SrNb3O6 [R3m, No. 160], Sr-site Y, 1 in 7 by PBEsol → a 11.97 Å, c-axis lattice parameter 2.837 Å, average nearest-neighbor distance at the 8-coordinate dopant site 2.573 Å, ΔV_atom/V_atom -0.182 %
ZnSnO3 [C2/m, No. 12], Sn-site Bi, 1 in 6 by PBEsol → a 11.12 Å, cell parameter along the b axis 3.264 Å, c-axis lattice parameter 8.069 Å, average nearest-neighbor distance at the 6-coordinate dopant site 2.225 Å, ΔV_atom/V_atom 0.909 %
BN [P3m1, No. 156], B-site Be (site 1 of 2), under +1% of biaxial strain in the (0001) plane, 5.56% Be by rev-vdW-DF2 → a 2.536 Å, c-axis lattice parameter 6.450 Å, average nearest-neighbor distance at the 3-coordinate dopant site 1.554 Å, ΔV_atom/V_atom -0.442 %
In3GaS6 [R3, No. 146] by PBEsol → a 6.463 Å, c-axis lattice parameter 17.33 Å
LaIn3 [Pm-3m, No. 221], La-site Y, 1 in 8 by PBE → a 4.784 Å, average nearest-neighbor distance at the 12-coordinate dopant site 3.344 Å, ΔV_atom/V_atom -1.087 %
Ge5SiN8 [I-4], Sb substituting for Ge (site 1 of 2), 1 in 10 by PBEsol → a 6.875 Å, c-axis lattice parameter 6.736 Å, average nearest-neighbor distance at the 4-coordinate dopant site 2.081 Å, ΔV_atom/V_atom 3.529 %
GaAlP2 [P-4m2, No. 115] by LDA → a 3.828 Å, c-axis lattice parameter 10.82 Å, crystallographic density Dx 3.325 g/cm3, mean distance to the closest neighbouring atom 2.342 Å, min. internuclear distance 2.338 Å
V3C2F [P-4m2], Sn substituting for V (4-fold site), 16.7% Sn by PBE → a 2.791 Å, c-axis lattice parameter 8.536 Å, average nearest-neighbor distance at the 4-coordinate dopant site 2.404 Å, ΔV_atom/V_atom 6.613 %